Computed values

Calculations on Ca2AsI (R-3m) (element: Ca) with r2SCAN, harmonic yield an RMS displacement of Ca along one axis at 298 K (r2SCAN) of 0.110 angstrom.